Calculated properties

At the HSE06 on r2SCAN geometries level, an O atom (bonded to 2 Ga and 1 Zn at 1.80 to 1.90 Å) in InGaZnO4 (amorphous, quench rate = 3 K/ps) (defect-free, melt-quenched sample 4) (remark: such values missed their lab check; a learned potential made the glass) shows a nuclear quadrupole coupling constant C_Q of ¹⁷O of 5.66 MHz.